orthorhombic Ca₂PN₃ in Cmce, no. 64, (001) surface, d_slab = 16.8 Å by HSE → surface energy 1.18 J/m²
Y5AsSb4 in I4/mmm, (100) surface, 8.6 Å film by SevenNet-0 (machine-learned potential) → surface energy 0.93 J/m²
monoclinic intermetallic Ca₄PdIn in C2/c, no. 15, (001) surface, d_slab = 5.6 Å by r²SCAN → surface energy 0.60 J/m²
Heusler ScPd2In in Fm-3m, (110) surface, 6.9 Å film by vdW-DF3-opt1 (remark: doubtful: it includes the strain energy of another functional's geometry) → surface energy 1.41 J/m²
WO2 in Fm-3m, (110) surface, 5.2 Å film by GGA-PBEsol → surface energy 1.64 J/m²
tetragonal SnS₂ (tin sulfide) in I-42d, no. 122, (110) surface, d_slab = 10.1 Å by optB88-vdW (remark: doubtful: it includes the strain energy of another functional's geometry) → surface energy 0.66 J/m²
tetragonal intermetallic Pd₂AgGa in P4/mmm, no. 123, (110) surface, d_slab = 4.1 Å by HSE12s (remark: doubtful: it includes the strain energy of another functional's geometry) → surface energy 1.07 J/m²
hexagonal TaMo₂C (tantalum molybdenum carbide) in P6₃/mmc, no. 194, (11-20) surface, d_slab = 4.5 Å by HSE03 (remark: doubtful: it includes the strain energy of another functional's geometry) → surface energy 3.01 J/m²
Au4Ag3In2 in C2/m, (100) surface, 8.8 Å film by PET-MAD-S 1.6 (machine-learned potential) → surface energy 0.83 J/m²
orthorhombic intermetallic TiTaMo₄ in Cmmm, no. 65, (100) surface, d_slab = 4.4 Å by GGA-PBEsol → surface energy 2.97 J/m²
rhombohedral V₂IrC (vanadium iridium carbide) in R3m, no. 160, (11-20) surface, d_slab = 4.2 Å by GGA-PBEsol → surface energy 3.50 J/m²
monoclinic Ga₂In₂STe₅ in Cm, no. 8, (010) surface, d_slab = 4.2 Å by GGA-PBEsol → surface energy 0.19 J/m²
Ta2MoO6 in P42/mnm, (001) surface, 8.5 Å film by HSE (remark: doubtful: it includes the strain energy of another functional's geometry) → surface energy 2.56 J/m²
trigonal PbRu₂O₆ (lead ruthenium oxide) in P-31m, no. 162, (10-11) surface, d_slab = 13.4 Å by r2SCAN+rVV10 → surface energy 0.71 J/m²
ScTiO in P4/nmm, (110) surface, 8.9 Å film by GGA-PBEsol → surface energy 1.52 J/m²
trigonal intermetallic Au₃CuIn₂Sn₆ in P-3m1, no. 164, (10-10) surface, d_slab = 7.6 Å by r2SCAN+D3(BJ) → surface energy 0.69 J/m²
tetragonal intermetallic Mg₅Ga₄Al₄ in I4/m, no. 87, (110) surface, d_slab = 7.7 Å by HSE (remark: doubtful: it includes the strain energy of another functional's geometry) → surface energy 0.87 J/m²
orthorhombic Ti₆O (titanium oxide) in Cmmm, no. 65, (010) surface, d_slab = 8.1 Å by SevenNet-l3i5 (machine-learned potential) → surface energy 1.47 J/m²
SrPt2GaAl in I-4m2, (100) surface, 10.5 Å film by r2SCAN+SOC (remark: doubtful: it includes the strain energy of another functional's geometry) → surface energy 1.14 J/m²
tetragonal intermetallic MnPd₂Ga in I4/mmm, no. 139, (100) surface, d_slab = 7.9 Å by GGA-PBEsol → surface energy 1.72 J/m²
OsRuP4 in P2/m, (110) surface, 7.5 Å film by SevenNet-0 (machine-learned potential) → surface energy 0.55 J/m²
rhombohedral EuOF, (0001) surface, d_slab = 12.8 Å by WC (remark: doubtful: it includes the strain energy of another functional's geometry) → surface energy 1.02 J/m²
Pt, (311) surface, d_slab = 4.7 Å by MACE-MPA-0 (machine-learned potential) → surface energy 1.87 J/m² [experimental value: Pt (Fm-3m): mean surface energy 2.28 J/m² (at the melting point)]
rhombohedral RbBrF₂ in R-3m, no. 166, (11-20) surface, d_slab = 6.8 Å by r2SCAN+D3(BJ) → surface energy 0.21 J/m²